Calculations on zinc incorporated on the lanthanum sublattice in A-lanthanum sesquioxide (charge +1, spin 1, about Cs symmetry, nucleus: La with 7 O at 2.34 to 2.77 Å, 2.76 Å from the atom with the most spin) with HSE06 (remark: a lower, rearranged state exists; the isotropic part lacks core polarization) yield an A$_{iso}$(¹³⁹La) of -10.9 MHz and an anisotropic ¹³⁹La hyperfine coupling constant b (A∥ = a + 2b) of 0.84 MHz.